{"compound": "unsupported w-AlN(10-10) film (P6_3mc, 6 cation layers)", "system": "bare 3×2 supercell of 92 Å² with 1 Ga substituting for Al, dopants in the surface cation layer", "method": "one-shot HSE06 on r2SCAN+rVV10 orbitals and geometries", "remark": "not checked against measurements", "solution energy (taking up wurtzite GaN and giving off wurtzite AlN) [eV per Ga]": -0.319}
{"compound": "free-standing α-Al2O3(0001) slab (corundum, R-3c) with 7 cation layers", "system": "1 Ga on Al sites per 78 Å² surface cell, in the second cation layer, 2×2 supercell, bare, hkl referred to 4.8 × 4.8 × 13.0 Å", "method": "LDA on r2SCAN+rVV10 geometries", "remark": "not checked against measurements", "solution energy (taking up β-Ga2O3 and giving off corundum) [eV per Ga]": 0.129, "change on doping in the vacuum-level step (face near the dopants minus far face) [eV]": -0.01}